First-principles data

Rh on Mo's site at the 1/2⟨111⟩ edge dislocation in Mo [Im-3m] (Burgers vector 1/2⟨111⟩, line along ⟨112⟩, glide plane (110), one defect per 7.7 Å of line) was studied in DFT-PBEsol (remark: the same calculation in r2SCAN missed its lab check in other metals), where its binding energy to the dislocation (positive if they attract) equals 1.09 eV.
Cu interstitial at the perfect screw dislocation in silicon [Fd$\bar{3}$m] (Burgers vector 1/2⟨110⟩, line along ⟨110⟩, core structure: glide set, reconstructed with a double period, one defect per 15.4 Å of line) was studied in HSE06 on r2SCAN geometries (remark: the same calculation in r2SCAN missed its lab check; the clean core has a lower form, which was corrected for), where its binding energy to the dislocation (positive if they attract, Fermi level 0.22 eV above the valence band) equals 0.55 eV and its binding energy to the dislocation (positive if they attract, Fermi level 0.95 eV above the valence band) equals 0.73 eV.
Within DFT (r2SCAN), substitutional Al on the Ga site at a pure-edge threading dislocation (b = a) in gallium nitride [P6$_3$mc] (Burgers vector 1/3⟨11-20⟩, line along [0001], glide plane (1-100), core structure: 5/7 ring, one defect per 10.4 Å of line) (remark: this method missed its lab check in Si) is found to have a binding energy to the dislocation (positive if they attract, charge 0) of 0.18 eV.
Within DFT (r2SCAN), substitutional Sn on the Ge site at the 90° Shockley partial dislocation in germanium [Fd$\bar{3}$m] (Burgers vector 1/6⟨112⟩, line along ⟨110⟩, glide plane (111), core structure: glide set, with the single-period reconstruction, one defect per 16.1 Å of line) (remark: this method missed its lab check in Si) is found to have a binding energy to the dislocation (positive if they attract, charge 0) of 0.35 eV.